Calculated properties

Ti2CSi (P6_3/mmc, hexagonal), under biaxial strain of +1.5% in the (0001) plane, other dimensions fixed by HISS -> computed band gap 0.00 eV
Rb2PbCd2Se4 (C2/m, monoclinic), ε_[010] = +1%, uniaxial by rVV10 -> computed band gap 1.04 eV
α-silver gallate by HSE06 -> computed band gap 2.03 eV [experiment: band gap 2.38 eV (α, delafossite)]
dicopper antimonide (Fm-3m, cubic) by HSEsol -> computed band gap 0.00 eV [experiment: Cu2Sb (P4/nmm): band gap 0 eV (a metal, no gap)]
TaW3CN3 (Pmm2), on the lattice of VW3CN3 by HSE06 -> computed band gap 0.00 eV
Ca2Zn3Se4Te (Imm2) by HSEsol+SOC -> computed band gap 1.77 eV
ordered Mg0.5Hg0.5MnTe2 (Pm, monoclinic) by rSCAN (remark: not the ground state) -> computed band gap 0.54 eV
ordered Mg0.4Zn0.6S0.2Se0.8 (R3m, rhombohedral), +1.6% isotropic strain within the (10-10) plane by HSE06 -> computed band gap 2.46 eV
ordered BaMg0.5Cd0.5ZnSe3 (C2/m, monoclinic) by r2SCAN -> computed band gap 2.41 eV
SrMgAg (I4/mmm, tetragonal) by LDA+SOC -> computed band gap 0.00 eV
ScBN2 (R3m, rhombohedral) by r2SCAN -> computed band gap 2.27 eV
indium monophosphide by WC -> computed band gap 0.55 eV [experiment: band gap 1.35 eV (sphalerite, at Γ)]
BaLaCd2Zn2 (P-3m1, trigonal) by r2SCAN+SOC -> computed band gap 0.00 eV
Zr2Nb2CN3 (P4mm, tetragonal) by WC -> computed band gap 0.00 eV
Pt4Pd6LiCu (I4/mmm, tetragonal) by HSE06 -> computed band gap 0.00 eV
LiPbSb (P4/nmm) by r2SCAN (remark: doubtful: the k-points may have missed a band edge, or a crossing of bands) -> computed band gap 0.44 eV